Computed values

According to r2SCAN, O at the N position (O$_{N}$) (next to 6 Hf) in C1 Hf3 N2 Zr1 [R3m] (1 in every 8 substituted) has a ΔE$_{sub}$ of -1.36 eV.
At the PBEsol level, B at the C position (B$_{C}$) (site 3 of 3) in C4 Mo5 N4 Ta3 [Cm] (1 in every 8 substituted) shows a ΔE$_{sub}$ of 0.54 eV.
At the r2SCAN level, N at the O position (N$_{O}$) in Ba2 Fe1 Nb1 O6 [Fm-3m] (1 in every 24 substituted) (remark: not the ground state) shows a ΔE$_{sub}$ of 4.77 eV.
According to HSE06, Li at the Cd position (Li$_{Cd}$) (next to 4 Se) in Cd4 Mg1 S3 Se2 [Cm] (1 in every 12 substituted) (remark: doubtful: it includes the strain energy of another functional's geometry) has a ΔE$_{sub}$ of 0.51 eV.
According to r²SCAN+SOC, Nb at the Hf position (Nb$_{Hf}$) in C1 Fe1 Hf1 Ru2 [P2/m] (1 in every 6 substituted) (remark: doubtful: it includes the strain energy of another functional's geometry) has a ΔE$_{sub}$ of 1.27 eV.
At the r2SCAN level, S substituting for Si (site 2 of 2) in FeSi2 [Cmce] (1 in 16) (remark: doubtful: it includes the strain energy of another functional's geometry) shows a ΔE$_{sub}$ of 1.85 eV.
At the HSE06 level, In at the Y position (In$_{Y}$) (site 3 of 3) in N6 Sc1 Y5 [C2/m] (1 in every 15 substituted) (remark: doubtful: it includes the strain energy of another functional's geometry) shows a ΔE$_{sub}$ of 4.28 eV.
According to r²SCAN+D3(BJ), S at the Te position (S$_{Te}$) (site 3 of 4) in Bi1 Te2 [C2/m] (1 in every 24 substituted) has a ΔE$_{sub}$ of -0.14 eV.